Relaxed structures from a DFT study of the gas-phase insertion Nb(CH3)3Cl2 + SiCl2 → Nb(SiCl3)(CH3)3Cl

They can include metastable forms and fragments. Learned potentials proposed many of the starting structures.

A free molecule (3 C, 4 Cl, 9 H, 1 Nb and 1 Si atoms, singlet), relaxed in ωB97X-D3(BJ):
18
pbc="F F F"
Nb -0.704 -0.329 0.321
C -0.555 -1.414 -1.502
H -0.482 -2.495 -1.296
H -1.445 -1.231 -2.127
H 0.345 -1.087 -2.049
C 0.949 -1.417 1.125
H 0.913 -1.278 2.22
H 1.99 -1.314 0.793
H 0.595 -2.445 0.906
C -1.242 1.439 -0.75
H -0.565 2.015 -1.392
H -1.698 2.124 -0.014
H -2.062 1.017 -1.367
Cl -2.435 -0.718 1.753
Cl 2.371 1.15 2.441
Si 1.112 1.399 0.829
Cl 2.276 1.186 -0.868
Cl 0.636 3.398 0.976

The reactants' complex (3 C, 4 Cl, 9 H, 1 Nb and 1 Si atoms, singlet), relaxed in ωB97X-D3(BJ):
18
pbc="F F F"
Nb -0.027 0.126 -0.109
C 1.907 1.052 0.033
H 1.753 2.093 0.361
H 2.345 1.063 -0.978
H 2.591 0.546 0.725
C -1.672 1.038 0.927
H -2.535 1.045 0.24
H -1.947 0.526 1.857
H -1.389 2.08 1.147
C -0.456 -1.081 -1.833
H -1.468 -0.815 -2.181
H 0.269 -0.808 -2.617
H -0.403 -2.159 -1.642
Cl -0.407 1.853 -1.602
Cl 0.631 -0.201 2.515
Cl -1.368 -2.004 0.935
Si 0.517 -2.36 2.04
Cl 1.66 -1.995 0.18
